Simulation summary

Compound, Symmetry, System, Method, Remark, Magnesium-25 quadrupole coupling constant eQV_zz/h [MHz], Spin-up minus spin-down electron count in the atom's Voronoi cell [electrons]
magnesium oxide (MgO), No. 225, "germanium at the magnesium position, charge +1, spin 1/2, about Oh symmetry, nucleus: Mg with 6 O at 2.07 to 2.13 Å, 3.01 Å from the atom with the most spin, mean of 12 alike", r2SCAN on HSE06 geometries, this charge is never the stable one, -1.25, -0.001